Simulation summary

When PuRh$_{3}$ (Pm$\bar{3}$m) (+1.2% equibiaxial strain in (111)) is calculated with PET-OMat-S (machine-learned potential), the strain energy is 4.251 meV atom⁻¹ and the mean biaxial stress (tension positive) is 3.370 GPa.

When ordered Ba$_{0.25}$Ca$_{0.75}$O (Cmmm) is calculated with DFT-HSE06, the theoretical smallest direct gap is 4.393 eV.

We ran PET-OMat-S (machine-learned potential) on Zr$_{3}$PdNi$_{3}$Bi$_{4}$ (Pm) and found that its E$_{form}$ is -0.30 eV/atom.

We ran DFT-PBEsol on a 2D slab of InSiTe$_{3}$ (-1.5% equibiaxial in-plane strain) and found that its valence band maximum below the vacuum level is 5.11 eV.

When Li5HF4 (R-3m) is calculated with SG4, the E$_{form}$ is -2.37 eV/atom.

We ran DFT-r2SCAN on Zn3GeS2Se2 (Cmmm) and found that its E$_{form}$ is -0.46 eV/atom.

When Sc$_{3}$Hf$_{2}$TaCo$_{6}$ (Cmmm) is calculated with SevenNet-l3i5 (machine-learned potential) (remark: without LO-TO splitting), the top zone-centre optical mode is 235 1/cm.

When AsS$_{2}$ (C2/m) is calculated with r²SCAN+D3(BJ), the E$_{form}$ is -0.14 eV/atom.

We ran DFT-PBEsol on NiTiO$_{3}$ (R32) (remark: not the ground state) and found that its effective mass of electrons is 2.04 m0.

We ran rVV10 on C$_{16}$H$_{12}$N$_{2}$O$_{8}$PtS$_{4}$ (P$\bar{1}$) (pressure: 4 GPa) (remark: doubtful: the cell isn't fully relaxed) and found that its lowest optical phonon frequency at Γ (imaginary shown as negative) is 71.81 1/cm.

We ran DFT-r2SCAN on Cs$_{2}$PtI$_{6}$ (Fm$\bar{3}$m) (-0.75% equibiaxial strain in (111)) and found that its effective mass of electrons is 0.40 m0.

We ran r²SCAN+SOC on Ba2RuHgN (barium ruthenium mercury nitride) (P4/mmm, #123) and found that its theoretical VBM–CBM gap is 0.00 eV.

We ran DFT (LDA) on Cd3Hg4S3Se4 (R3m) (remark: doubtful) and found that its D(E) averaged from about 0.4 eV below to about 0.4 eV above E$_{F}$ is 0.356 states/eV per atom.

We ran DFT-HSE06 on BaMoS$_{4}$ (I4$_{1}$/a) (+2.4% equibiaxial strain in (001)) and found that its a is 6.611 angstrom, its unit cell dimension c is 16.07 angstrom, its mass density is 3.420 g/cm^3, its mean nearest-neighbor separation is 2.365 angstrom, its minimum first-shell distance around S is 2.177 angstrom and its longest center-to-vertex distance in the S coordination polyhedron is 2.177 angstrom.

When InB$_{3}$PBi$_{3}$ (Pmm2) is calculated with DFT-PBEsol, the D(E) averaged from about 0.2 eV below to about 0.2 eV above E$_{F}$ is 0.210 states/eV per atom.

When NbPt (R$\bar{3}$m) is calculated with rSCAN (remark: doubtful), the mean carrier speed at the Fermi energy is 6.017 10⁵ m/s.

When Rb2Na2Pb4SbAs3 (Cm) (-1% biaxial strain in the (001) plane) is calculated with DFT-HSE06, the a is 25.28 angstrom, the b-axis length is 4.313 angstrom, the unit cell dimension c is 7.578 angstrom, the mass density is 5.848 g/cm^3, the mean nearest-neighbor separation is 2.951 angstrom and the minimum first-shell distance around Pb is 2.804 angstrom.

When Mg$_{2}$CrTaN$_{4}$ (P2/m) (+1.5% [100] uniaxial strain) is calculated with DFT-r2SCAN, the volume is 10.1 A^3/atom.

Experiment gives S (Fddd) at ambient pressure a band gap of 2.5 eV. We ran HSEsol on cyclododecasulfur (S) (pressure: 3 GPa) and found that its theoretical VBM–CBM gap is 2.57 eV.

When Na$_{2}$MgTiS$_{4}$ (I$\bar{4}$2m) is calculated with DFT-HSE06, the theoretical smallest direct gap is 2.905 eV and the reciprocal of the direction-averaged inverse hole effective mass is 0.879 m0.

When Ag$_{3}$HfF$_{7}$ (R3m) is calculated with DFT-r2SCAN (remark: doubtful), the reciprocal of the direction-averaged inverse hole effective mass is 4.390 m0.

When C12H36Cl12O6S6Tc3 (P-1) is calculated with r²SCAN+rVV10 (remark: doubtful), the reciprocal of the direction-averaged inverse hole effective mass is 5.342 m0.

When OsSnPb (Ima2) is calculated with PET-OMat-S (machine-learned potential) (remark: without LO-TO splitting), the top zone-centre optical mode is 167 1/cm.

We ran optB86b-vdW on Sr2Cr2O5 (Pmmm) (spins alternating (001) planes) (remark: doubtful) and found that its D(E) averaged from about 0.2 eV below to about 0.2 eV above E$_{F}$ is 0.523 states/eV per atom, its spin polarisation near the Fermi level is -22.48 % and its largest local magnetic moment (spin contribution) is 2.522 μ_B.